Calculated properties

harmonic transition-state theory on RPBE//rev-vdW-DF2 run on reaction Rh(C2H4)2(acac)* → Rh(CH3C(O)CHC(CH2)O)(C2H4)2* + H* on Rh(211) precovered with 11.2 H per nm², 1.78 nm² cell, acac: acetylacetonate (remark: any barrier to entering the layer is left out; may be too fast, as any rise to the separated fragments isn't counted) finished: log10(reaction probability per collision from the gas) at 300 °C, site blocking by the layer ignored = -18.5
DD-PBE0 on HSE06 geometries run on wurtzite AlN in P63mc, interstitial N next to interstitial N, charge -1, spin 1/2, about C1 symmetry, nucleus: N with 4 Al at 1.84 to 2.00 Å, 2.32 Å from the atom with the most spin finished: ¹⁴N isotropic hyperfine coupling constant = 26.3 MHz, ¹⁴N dipolar HFCC A_dip (A∥ = A_iso + 2A_dip) = 5.22 MHz, ¹⁴N nuclear quadrupole coupling constant = 0.59 MHz, Voronoi spin population of the atom = 0.101 electrons
DFT (r2SCAN) run on amorphous indium-zinc oxide (2:1 In:Zn), O atom (bonded to 1 In and 3 Zn at 1.94 to 2.23 Å), defect-free, melt-quenched sample 6 (remark: such values missed their lab check; a learned potential made the glass) finished: electric quadrupole coupling constant C_Q of the O-17 nucleus = -2.25 MHz, quadrupolar asymmetry parameter η_Q = 0.63
PBEsol on HSE06 geometries run on ferroelectric orthorhombic HfO2, C_O–Si_Hf center, charge -1, spin 1/2, on the O site with 4 Hf at a mean 2.18 Å, about C1 symmetry, nucleus: Hf with 6 O at 2.04 to 2.35 Å and 1 C at 2.33 Å, 2.33 Å from the atom with the most spin (remark: this charge is never the stable one; the electron may be partly the host's own) finished: Voronoi spin population of the atom = 0.039 electrons
BEEF-vdW on rev-vdW-DF2 geometries run on adsorbate-free wurtzite-structure ZnO(10-10), ordered monolayer of the carboxylic acid C7HF5O2 (R-COOH → RCOO* + H*, R = pentafluorophenyl, H* on a surface anion), molecular coverage 3.98 nm⁻², 2 per periodic cell (remark: this kind of calculation missed its lab check; such changes were mostly too negative) finished: ΔΦ (vacuum level shift, no band bending) = 0.91 eV
ωB97M-V with measured sublimation enthalpies run on the reaction Ir(CH2CHCH2)3(g) → Ir(s) + 3 CH2CCH2(g) + 3/2 H2(g) (remark: this method missed its lab check) finished: ΔH(298 K) of reaction = 3.21 eV
DFT (r2SCAN) run on amorphous In-Ga oxide (In:Ga = 1:2), Ga atom (bonded to 4 O; 2.33 Å from the defect) at interstitial H (charge +1; as a hydroxyl; nearest metals Ga at 2.3 Å, Ga at 2.7 Å, In at 2.7 Å, Ga at 2.8 Å and Ga at 2.9 Å) (remark: such values missed their lab check; a learned potential made the glass; includes a lasting rearrangement of the glass) finished: C_Q (e²qQ/h) of ⁷¹Ga = 17.6 MHz, quadrupolar asymmetry parameter η_Q = 0.68
r²SCAN+rVV10//rev-vdW-DF2 run on reaction CH3OH* → CH3* + OH* on Ru(0001) precovered with 1.9 (Cp) per nm², slab area 1.59 × 10⁻¹⁴ cm² per cell (remark: not checked against measurements) finished: reaction energy with each species adsorbed separately = -1.04 eV
r²SCAN on r²SCAN+rVV10 geometries run on Ta3N5 (amorphous), reaction Ta-N + HCl → Ta-Cl + H-N of one molecule with one Ta-N bond, for one 1.97 Å Ta–N bond chosen for its low-energy transition state, attacked Ta coordinated by 5 N, leaving N by 3 Ta, Ta–N–Ta angles 100° and 135° to that bond (remark: the same calculation in r2SCAN+rVV10 missed its lab check on reaction energies; a learned potential made the glass; other bonds change too; the search is unsure in glasses with a metal; the molecule falls apart with no barrier; the attacked bond doesn't fully break) finished: energy change on reaction, starting from the free gas and the gas-free glass (negative when favoured) = 0.38 eV
r²SCAN+rVV10 run on β-Si3N4(0001) with F and NH coverages of 6.0 and 6.0 nm⁻², etch step (*N)2SiF2 + COF2(g) → (*N)SiF3 + *N(COF) (COF2 breaking the Si-N back bond; once the site has reacted with 1 HF; the site also has a dative bond to *NH2), simulation box with 1.50 nm² in-plane area finished: change in the slab's outward dipole per simulation cell on going from the unreacted surface to the saddle point = -0.37 e Å, out-of-plane dipole change per cell with the reaction products still adsorbed (relative to the surface before reaction, positive outwards) = -0.40 e Å
rev-vdW-DF2 run on amorphous SiO2 with 2.1 OSiMe3 and 2.1 OH per nm², band of the antisymmetric Si-O stretch of OH bonded to Si (one mode per cell), 1.5 nm² cell (remark: such values missed their lab check in r2SCAN+rVV10; one small patch, and a learned potential made the glass) finished: harmonic vibrational frequency = 1030 cm-1
DFT (r2SCAN) run on amorphous In-Zn oxide (In:Zn = 1:1), O atom (bonded to 1 In and 2 Zn; 2.95 Å from the defect) at interstitial H (charge -1; as H on metal; nearest metals In at 1.8 Å, Zn at 2.6 Å, In at 3.1 Å, Zn at 3.1 Å and Zn at 3.1 Å) (remark: not checked against measurements; a learned potential made the glass; usually not the lowest form at this charge; without the cell's charged background, about 0.2 eV higher per unit of positive charge; with the core hole its sign may differ) finished: O 1s binding energy shift without final-state effects, relative to the O average in the defect-free film = -0.16 eV, change in the atom's initial-state O 1s binding energy on introducing the defect = 0.05 eV
optB88-vdW on rev-vdW-DF2 geometries run on pristine (0001) surface of hexagonal La2O3, ordered monolayer of the carboxylic acid C11H5F17O2 (R-COOH → RCOO* + H*, R = 1H,1H,2H,2H-perfluorodecyl, H* on a surface anion) (remark: this kind of calculation missed its lab check; at one density or more, includes a rearrangement of the surface) finished: grafting density giving the lowest per-molecule energy (of 2.49, 2.99 and 3.74) = 3.74 molecules/nm²
hybrid DFT (HSE06) run on Hf-site Zn near the a-HfO2/a-InGaZn4O7 interface, 2.5 Å from interface 1 in a-HfO2, coordinated by 7 O (remark: one site in one model; a metastable level; this method missed its lab check) finished: 0/-1 trap level above the valence band edge of amorphous HfO2 = 1.70 eV, E_C − E_t (0/-1, a-HfO2) = 3.86 eV, -1/-2 trap level above the valence band edge of amorphous InGaZn4O7 = 1.52 eV, E_C − E_t (-1/-2, a-InGaZn4O7) = 0.95 eV, -1/-2 trap level above the valence band edge of amorphous HfO2 = 1.30 eV, E_C − E_t (-1/-2, a-HfO2) = 4.26 eV
CCSD(T)//ωB97X-D3(BJ) run on the gas-phase dissociative ionization e⁻ + InCl3(OMe2) → InCl2(OMe2) + Cl⁺ + 2 e⁻ (remark: not checked against measurements) finished: thermochemical threshold E_th(0 K) = 16.89 eV
DFT (LDA) run on polar o-Hf0.5Zr0.5O2 co-doped on the cation sublattice with Ca (3.12%) and W (3.12%), cell and ions relaxed to zero stress, single Hf15Zr15CaWO64 SQS cell, single-domain state, 1 along the long axis, 3 along P measured from the fluorite phase (remark: not checked against measurements) finished: piezoelectric coefficient e33 = -1.63 C m⁻², piezoelectric coefficient e31 = -1.45 C m⁻², piezoelectric coefficient e32 = -1.52 C m⁻², piezoelectric coefficient e15 = -0.19 C m⁻², piezoelectric coefficient e24 = 0.74 C m⁻²
DD-r²SCAN run on bixbyite In2O3, Y_In center, at the In site with 6 O neighbors (average distance 2.19 Å), spin moment 1 μB in the +1 charge state and 0 μB in the 0 charge state (remark: such barriers missed their lab check, and real ones can be far lower) finished: classical electron trapping barrier from configuration-coordinate potential energy curves, defect charge +1 before capture = 0.40 eV
DFT (r2SCAN) run on TiSi2 in Fddd, #70, interstitial Os (Os_i) diffusion, c > b > a (remark: not checked against measurements) finished: activation energy for migration in the [110] direction = 0.50 eV, barrier to long-range 3D migration = 0.64 eV, solution energy at the highest saddle point, relative to bulk Os = 3.20 eV
transition-state theory on rev-vdW-DF2//r²SCAN+rVV10 run on 4H-SiC(000-1) with a monolayer of H (one on each outermost C atom), etch step (*Si)3CH + H(g) → (*Si)2CH2 + *Si• (H• breaking the C-Si back bond, from the C side), simulation box with 0.98 nm² in-plane area (remark: r2SCAN+rVV10 missed its lab check on barriers; a lower path may exist; on the hexagonally stacked one of this polytype's two terraces; semilocal DFT tends to lower or remove radicals' barriers) finished: log₁₀ of the barrier-crossing rate (s⁻¹ per free site) from the gas phase at 25 °C and 1 Torr = -9.3, log₁₀ of the barrier-crossing rate (s⁻¹ per free site) from the gas phase at 250 °C and 1 Torr = -3.1, log₁₀ of the barrier-crossing rate (s⁻¹ per free site) from the gas phase at 600 °C and 1 Torr = 0.2
r²SCAN+rVV10 run on HBr/Y2O3(111) (bixbyite phase, coverage 1.5 nm⁻², clean starting surface), periodic surface cell, 1.94 nm² in area finished: mean Bader charge before modification of surface Y bonded to 1 Br of the added atoms = 2.18 e, mean net atomic charge (Bader) after modification, surface Y with 1 added Br neighbors = 2.21 e, ⟨d(Y–O)⟩ of the intact back bonds before modification for surface Y bonded to 1 of the added Br atoms = 2.231 angstrom, final mean length of surviving Y–O back bonds at surface Y coordinated by 1 added Br = 2.264 angstrom
rev-vdW-DF2 run on bare (100)-oriented copper surface, ordered monolayer of the thiol C11H25NS (R-SH → RS* + ½ H2, R = 11-aminoundecyl), molecular coverage 4.51 nm⁻², 2 per periodic cell (remark: this kind of calculation missed its lab check; without the metal adatoms that real thiolates bind; such changes were mostly too negative) finished: ΔWF upon coating = -2.18 eV
r²SCAN+rVV10 run on pristine rutile TiO2(110), top Ti atom (originally bonded to 5 O) carrying 3 Me2amd (the surface has 3 H on its O atoms; Me2amd = N,N'-dimethylacetamidinate), periodic surface cell, 1.15 nm² in area (remark: a state may be metastable; crowded by its periodic images; sensitive to the slab's thickness) finished: Bader atomic charge of Ti = 2.28 e, net Bader charge of all ligands = -1.58 e, outward displacement of the Ti atom = 2.67 angstrom, shortest Ti–surface bond length = 1.82 angstrom, number of unbroken bonds between the Ti atom and the surface = 2
DFT (r2SCAN) run on Cd_B-doped cubic BN (F-43m) at 1.56% B-site occupancy (1.3×10^21 cm^-3), periodic charge-neutral doping, pristine r2SCAN lattice constants (remark: not checked against measurements) finished: mean linear eigenstrain of the cell = 0.697 %, lattice strain Δa/a_0 normalised by the number of dopant atoms per unit volume = 5.25 Å3, theoretical bandgap variation arising from impurity-induced lattice strain alone = -0.027 eV
r²SCAN+rVV10 run on otherwise hydrogen-covered germanium (111) surface, reaction F* + H* → HF(g) (recombinative desorption) at two neighbouring top atoms (Ge-F and Ge-H), slab model with a 1.25 nm² lateral cell finished: TS distance between the F and H atoms that become bonded = 1.19 angstrom, transition-state interatomic distance of the Ge–H bond broken in the reaction = 1.88 angstrom, transition-state interatomic distance of the Ge–F bond broken in the reaction = 2.06 angstrom, lower limit of the transition-state imaginary frequency = 964 cm-1
TASK run on O interstitial near the amorphous ZrO2/amorphous Al2O3 interface, 2.6 Å deep in the a-Al2O3 layer measured from interface 2, with bonds to 2 Al and 1 O when charged +2, and to 3 Al when charged -2 (remark: one site in one model; the glass itself may hold the carrier; the same calculation in HSE06 missed its lab check) finished: +2/0 trap level above the valence band edge of amorphous ZrO2 = 0.53 eV
DFT (r2SCAN) run on AlSb (F-43m) with 6.25% of the Al atoms replaced by Zn (1.1×10²¹ cm⁻³), periodically repeated neutral impurity, at the pure host's r2SCAN+rVV10 lattice constants, SOC not included (remark: the same calculation in HSE06 missed its lab check) finished: theoretical energy gap change of the dopant-free host with an equal number of holes in a homogeneous neutralizing background = 0.034 eV, optical effective mass for the same hole doping modelled by a uniform neutralising background instead of dopants = 0.446 m0, bare plasma frequency ω_p of the pristine host at equal hole density in a uniform neutralising background = 1.82 eV
PBEsol on HSE06 geometries run on sinoite (Si2N2O), Si-site vanadium, charge -1, spin 1, about C1 symmetry, nucleus: Si with 1 O at 1.63 Å and 3 N at 1.68 to 1.74 Å, 3.06 Å from the atom with the most spin (remark: the isotropic part lacks core polarization) finished: ²⁹Si a_iso = -19.9 MHz, anisotropic HF interaction constant b for ²⁹Si (defined by A∥ = a + 2b) = -1.06 MHz
PBEsol on r²SCAN geometries run on Hf_Zr in a-Cu50Zr50, averaged over the different sites (remark: not checked against measurements; a learned potential made the glass; only 1 site gave a value; sites were chosen for an easy hop of the host's atom) finished: impurity–vacancy binding energy with a neighboring V_Zr (positive values mean attraction) = -0.09 eV, E_m into a neighbouring V_Zr = 0.37 eV
HISS run on O vacancy near the interface of SiO2 on 4H-SiC, polar (0001)/(000-1) faces, 3.1 Å into the amorphous SiO2 from interface 1, the Si face, (0001), of 4H-SiC against SiO2, total charge 0, reaction: Si-Si + NH3 → Si-NH2 + H-Si (remark: one path at one site in one model; the bonds that change differ from those named; an end point may not be fully relaxed; the products have a lower arrangement; not checked against measurements) finished: final-state energy, E_FS, with the bare neutral site and NH3 in the gas phase as the energy zero = -0.07 eV
r²SCAN+rVV10 run on vacuum-separated ZrO2 (001) slab containing 6 cation layers and constructed from the monoclinic structure (space group P21/c), (2×1) surface supercell, unpassivated, 1 La_Zr + 1 F_O per 54 Å², dopants in the subsurface (second) cation layer (remark: not checked against measurements) finished: shortest La–F distance = 2.34 angstrom, average change in host bond vectors far from the dopant sites = 0.03 angstrom
PBE0-D3(BJ)/SMD//B3LYP-D4 with no outer waters run on aqueous conversion of [CuF2(H2O)4]⁺ (octahedral, triplet) to [CuF2(H2O)3]⁺ (square pyramidal, singlet), any H2O consumed or released counted as liquid water (remark: not checked against measurements) finished: standard Gibbs free energy change at 25 °C = 45.4 kJ mol⁻¹
harmonic transition-state theory on RPBE//rev-vdW-DF2 run on reaction H2* → 2 H* on Si-terminated PtSi(011) (axes b < a < c) precovered with 5.1 H per nm², slab area 1.58 × 10⁻¹⁴ cm² per cell finished: log10 of the forward rate constant in s⁻¹ at 200 °C = 0.9, log10 of the forward rate constant in s⁻¹ at 300 °C = 2.5, log10 of the forward rate constant in s⁻¹ at 400 °C = 3.6, 300 °C reverse rate constant per site at unit coverages, log10(k/s⁻¹) = 8.9, log10(reaction probability per collision from the gas) at 300 °C, site blocking by the layer ignored = -10.0